{"compound": "La₂YCu₃O₆(110) surface", "space_group": "C2/m, No. 12", "system": "film thickness 7.2 Å", "method": "DFT (PBEsol)", "mean distance to the nearest neighbour [Å]": 1.900, "distance between the film's outermost nuclei [Å]": 6.264, "shortest distance between two atoms [Å]": 1.778}
{"compound": "MgCuInTe₃(010) surface", "space_group": "Cm, No. 8", "system": "film thickness 8.9 Å", "method": "HSE06 hybrid DFT", "surface energy [J/m2]": 0.30}
{"compound": "HfZrTaS₆", "space_group": "P312, No. 149", "system": "Taᵢ⁰, 27-atom simulation cell", "method": "DFT-LDA", "density of states within about 0.4 eV of the Fermi level [states/eV per atom]": 0.370}
{"compound": "Rb₂AuCuTe₂", "system": "(100)-oriented film, thickness ≈ 8 Å, indices referred to the ordered cell, Cs substituted for the outermost Rb", "method": "HSE06 hybrid DFT", "share of 193 nm light that the free film absorbs [%]": 12.15}
{"compound": "HgS", "space_group": "Pmn21", "system": "(100) surface, 3.8 Å film", "method": "HSE06+BSE", "binding energy of the lowest direct exciton [eV]": 0.902, "energy of the lowest bright exciton [eV]": 0.897}
{"compound": "Ca₂Au₃Bi", "space_group": "P6/mmm, No. 191", "system": "Sr_{Ca} (next to 12 Au and 2 Ca), 1/12 substitution", "method": "HSE06 hybrid DFT", "remark": "doubtful", "density of states within about 0.4 eV of the Fermi level [states/eV per atom]": 0.288}
{"compound": "Pb₄SnS₅(110) surface", "space_group": "C2/m, No. 12", "system": "film thickness 7.8 Å", "method": "r2SCAN meta-GGA", "ionization energy [eV]": 4.99}
{"compound": "foordite SnNb₂O₆", "system": "vanadium substitutional on Nb, 1/8 substitution", "method": "r2SCAN meta-GGA", "substitution energy [eV]": 1.73}
{"compound": "RaHfO3", "space_group": "Pm-3m", "system": "neutral Ra-on-Hf antisite, 35-atom cell, from the pure elements", "method": "DFT (PBEsol)", "formation energy [eV]": 11.32}
{"compound": "Ca₂ZrPt₃Ge₄", "space_group": "P4̄m2, No. 115", "system": "V_{Pt}⁰ (8-fold site), 30-atom simulation cell", "method": "DFT (PBEsol)", "density of states within about 0.4 eV of the Fermi level [states/eV per atom]": 0.478}
{"compound": "YMnCrSi₂", "space_group": "I4̄m2, No. 119", "system": "La_{Y}, 1/5 substitution", "method": "r2SCAN meta-GGA", "density of states within about 0.4 eV of the Fermi level [states/eV per atom]": 0.467, "spin polarisation near the Fermi level [%]": 6.50, "net spin moment of the cell [μB]": 1.764, "largest spin moment on one atom [μB]": 3.236}
{"compound": "Sb₂Te₃", "system": "Pb_{Sb} in a sheet, 5.56% Pb substitution", "method": "HSE06 hybrid DFT", "calculated widest gap near the Fermi level [eV]": 1.055, "calculated gap between filled and empty levels [eV]": 0.000}
{"compound": "hexagonal Ga₂S₃", "system": "As_{Ga} (site 1 of 2), 1/12 substitution", "method": "AK13", "calculated widest gap near the Fermi level [eV]": 2.202, "calculated gap between filled and empty levels [eV]": 2.202, "expt.": "undoped Ga2S3 (Cc): band gap = 3.2 eV"}
{"compound": "ZnGa3Al12", "space_group": "P4/mmm", "system": "neutral Al-on-Ga antisite (site 1 of 2), 32-atom cell, from the pure elements", "method": "r2SCAN meta-GGA", "formation energy [eV]": -0.22}
{"compound": "Ti₂PtPdGa₂", "space_group": "P6̄m2, No. 187", "system": "Al_{Ga} (next to 3 Pd, 2 Pt and 6 Ti), 1/12 substitution", "method": "r2SCAN meta-GGA", "mean distance from the doped site to its 11 nearest neighbours [Å]": 2.762, "change in volume per atom [%]": 0.042}
{"compound": "FeCo₃Ge(001) surface", "space_group": "Cmcm, No. 63", "system": "film thickness 5.9 Å", "method": "MS-B86bl", "calculated band gap [eV]": 0.00}
{"compound": "Pd2NiGe4", "space_group": "R-3m", "system": "(11-20) surface, 9.6 Å film", "method": "HSE06 hybrid DFT", "work function [eV]": 4.69}
{"compound": "RhNi₃Si₂(010) surface", "space_group": "Pmc2₁, No. 26", "system": "film thickness 20.7 Å", "method": "DFT-LDA", "density of states within about 0.2 eV of the Fermi level [states/eV per atom]": 0.306}
{"compound": "Hf₃ZrC₂S₂", "space_group": "P3m1, No. 156", "method": "AM05", "density of states within about 0.4 eV of the Fermi level [states/eV per atom]": 0.207}
{"compound": "Ag₃Al₇", "system": "(110)-oriented film, parent-cubic {551} orientation, with a thickness of about 12 Å", "method": "optB88-vdW", "density of states within about 0.2 eV of the Fermi level [states/eV per atom]": 0.379}
{"compound": "InSbTe₄(100) surface", "space_group": "C2/m, No. 12", "system": "film thickness 11.1 Å", "method": "DFT (PBEsol)", "surface energy [J/m2]": 0.26}
{"compound": "Ge₂Si", "space_group": "I4₁/amd, No. 141", "system": "V_{Ge}⁰, 30-atom cell, Ge-rich growth conditions", "method": "PET-OMAD-S (machine-learned potential)", "formation energy [eV]": 2.73}
{"compound": "InGa3P3Sb", "space_group": "P3m1", "method": "r2SCAN meta-GGA", "formation energy [eV/atom]": -0.34}
{"compound": "Pd₄AgSn(100) surface", "space_group": "C2/m, No. 12", "system": "film thickness 12.6 Å", "method": "PET-OMAD-S (machine-learned potential)", "surface energy [J/m2]": 1.59}
{"compound": "AlTiSiN(101̄0) surface", "space_group": "P6₃mc, No. 186", "system": "film thickness 4.9 Å", "method": "DFT-LDA", "remark": "doubtful: it includes the strain energy of another functional's geometry", "surface energy [J/m2]": 1.52}
{"compound": "Ge₇SiC₄", "space_group": "P3m1, No. 156", "system": "Si_{Ge}⁰ (site 3 of 7), 36-atom cell, chemical potentials of the pure elements", "method": "DFT (PBEsol)", "formation energy [eV]": -0.69}
{"compound": "Cu₄MnTe₄(001) surface", "space_group": "I4̄2m, No. 121", "system": "film thickness 17.7 Å", "method": "r2SCAN meta-GGA", "net magnetic moment [μB/atom]": 0.39}
{"compound": "Ag₂CuAl₂(112̄0) surface", "space_group": "R3m, No. 160", "system": "film thickness 5.7 Å", "method": "r2SCAN+rVV10", "remark": "doubtful: it includes the strain energy of another functional's geometry", "surface energy [J/m2]": 1.28}
{"compound": "Sc₆PAs₅", "space_group": "C2/m, No. 12", "method": "r2SCAN+D3(BJ)", "volume [Å³/atom]": 19.8}
{"compound": "Cs2SiH6", "space_group": "Fm-3m", "system": "neutral Si vacancy, 36-atom cell, from the pure elements", "method": "DFT (PBEsol)", "formation energy [eV]": 2.09}
{"compound": "Cu4ZnCdGe2Te8", "space_group": "C2", "method": "r2SCAN meta-GGA", "volume [Å³/atom]": 27.8}
{"compound": "Ti₂TaSiGe₅", "space_group": "C2, No. 5", "method": "PET-OMAD-S (machine-learned potential)", "shear modulus (Hill average) [GPa]": 94.54, "Young's modulus (Hill average) [GPa]": 230.1, "highest zone-centre vibration of the computed cell [cm⁻¹]": 332.6, "energy of mixing from Ti2TaGe6 and Ti2TaSi6 in the C222 structure [meV/atom]": 3.790, "Poisson's ratio (Hill average)": 0.217, "longitudinal speed of sound in a polycrystal [km/s]": 5.696}